compound	symmetry	method	remark	formation energy from the elements [eV per atom]	observed
Rb2HfCl4Br2	I4/mmm, no. 139	r2SCAN+rVV10	-	-2.26	-
Sc6RhP2	P-62m, no. 189	r2SCAN+D3(BJ)-ATM	-	-1.01	-
Rb3KPo2	P-4m2, no. 115	r2SCAN+D3(BJ)-ATM	-	-1.08	-
In2B4N3P3	C222, no. 21	TM	doubtful: it includes the strain energy of another functional's geometry	-0.04	-
CaY2Pt2Au	I4mm, no. 107	PBEsol	-	-0.99	-
BaPtO3	Cmcm	GAM	-	-1.11	-
Ca6TiO8	Fm-3m, no. 225	PBEsol	-	-3.11	-
Ti2VSi2Ge	Cmmm, no. 65	RPA@r2SCAN	-	-0.35	-
BaCa2La	P4/mmm	r2SCAN	-	0.07	-
RbK2Ag3Sb2	R-3m	r2SCAN	-	-0.44	-
LiSrZrAu	F-43m	r2SCAN	-	0.01	-
LaYMo2B2N2	P4mm, no. 99	PBEsol	-	-0.92	-
Ba4Ge2SeS7	P1, no. 1	HSE06	-	-1.62	-
YAu3P	P4mm, no. 99	r2SCAN	-	-0.56	-
BaZn2GeSi	I4mm, no. 107	SevenNet-0 (machine-learned potential)	-	-0.36	-
TaRh	P4/mmm, no. 123	HSE06	doubtful: it includes the strain energy of another functional's geometry	-0.62	-
Ti2Pd2GeSi	R3m, no. 160	PBEsol	-	-0.69	-
ZrRhAs	F-43m, no. 216	r2SCAN	-	-1.16	-
Hg3Zn2Te5	I-4m2	LDA	doubtful: it includes the strain energy of another functional's geometry	-0.21	-
CsNaH4N2	Pm, no. 6	r2SCAN	-	-0.36	-
TiRh	Cmcm, no. 63	PBEsol	-	-0.76	TiRh (phase not stated): formation enthalpy = -143 kJ/mol (calorimetry at 1400 K, high-temperature mixing calorimetry)
HgMg3S4	R3m, no. 160	LDA	doubtful: it includes the strain energy of another functional's geometry	-1.19	-
Sc3Ir2Ag	P4/mmm, no. 123	PBEsol+SOC	doubtful: it includes the strain energy of another functional's geometry	-0.79	-
CsInI2	C2/c	rSCAN	doubtful: it includes the strain energy of another functional's geometry	-1.23	-
Ba2CaTe3	P-3m1	SCAN+rVV10	-	-1.95	-
Sn3Si3N8	R-3m, no. 166	MACE-MPA-0 (machine-learned potential)	-	-0.40	-
CaZnSi	C2/m	WC	-	-0.45	-
Sr4Mg2Sb3As	Cm, no. 8	PBEsol+D3	doubtful: it includes the strain energy of another functional's geometry	-0.98	-
HfTi2C3	P-3m1, no. 164	optB88-vdW	-	-0.78	-
Co2Sn2Ge	P-3m1, no. 164	TPSS	doubtful: it includes the strain energy of another functional's geometry	-0.06	-
BiSbSe3	P2/m, no. 10	r2SCAN+D3(BJ)	-	-0.35	-
Sc2H2IBr3	P3m1, no. 156	rVV10	-	-1.46	-